formula; symmetry; system; functional; remark; result
BaSrAu2P2; I-4m2; -; optPBE-vdW; -; computed bandgap energy 0.00 eV
CuPtSb; F-43m; (110) slab, 10.7 Å film; r2SCAN+SOC; doubtful: it includes the strain energy of another functional's geometry; surface energy σ 0.95 J m⁻²
ScPt6Zn; P4/mmm; Ga substituting for Zn, 1 in 4; PBEsol; -; DOS near EF (about ±0.4 eV) 0.629 states/eV per atom
As2Sb2Te2Se; P21/m; -; r2SCAN+rVV10; -; formation energy referenced to the R-3m phases of As2Sb2Te3 and As2Sb2Se3 13.56 meV atom⁻¹
W5Mo3; R32; (10-10) slab, 6.1 Å film; optB88-vdW; -; DOS near EF (about ±0.2 eV) 1.004 states/eV per atom
LaPdSi; I41md; (110) slab, 12.0 Å film; HSE06; -; DOS near EF (about ±0.2 eV) 0.344 states/eV per atom
HfPtPd2; I4/mmm; (100) slab, 7.9 Å film; r2SCAN+D3(BJ); -; DOS near EF (about ±0.2 eV) 0.279 states/eV per atom
UBi2O6; P-3m1; (11-20) slab, 3.9 Å film; HSE06; -; computed lowest direct bandgap 3.825 eV
BaRuPtO6; P312; (11-20) surface, 5.3 Å film; r²SCAN; -; E_vac − E_CBM 5.53 eV
CaMg2Zn9; C2/m; (100) slab, 12.7 Å film; HSEsol; -; computed bandgap energy 0.00 eV
TaNiSi; R-3m; (11-20) slab, 5.8 Å film; r²SCAN; -; surface energy σ 2.25 J m⁻²
BaPdO3; C2/m; (100) slab, 9.7 Å film; r²SCAN; -; computed bandgap energy 1.81 eV